DFT results

clean α-Al2O3(0001), surface Al atom (bonded to 6 O; 0.7 Å below the adsorbate-free surface's top heavy atom) beside reacted SiH3Cl (split into SiH3 (on O) and Cl (on Al)), coverage 0.73 per nm² by r2SCAN ΔSCF on r2SCAN+rVV10 geometries (remark: its lab check passed, but had no case like this; other products may be lower) => E_B(Al 2p3/2) − E_B(substrate Al 2p3/2) 0.06 eV, initial-state component of the Al 2p3/2 binding energy shift with respect to the substrate line -0.08 eV, final-state contribution to the Al 2p3/2 core-level shift relative to the substrate peak 0.14 eV